DFT results

According to PBEsol+DMFT at 600 K, paramagnetic, CaMn3O12V4 (space group Im-3) has an instantaneous local moment from dynamical mean-field theory of 4.026 Bohr magnetons, a long-time local moment from DMFT of 3.96 Bohr magnetons and a charge gap of the paramagnetic DMFT solution of 0.0 eV.
At the PBEsol+DMFT at 600 K with a fixed double counting and no 4f levels on divalent Eu level, Eu2CoRu3Ge4 (space group P-4m2) shows an instantaneous local moment from dynamical mean-field theory of 1.449 Bohr magnetons and a long-time local moment from DMFT of 0.12 Bohr magnetons.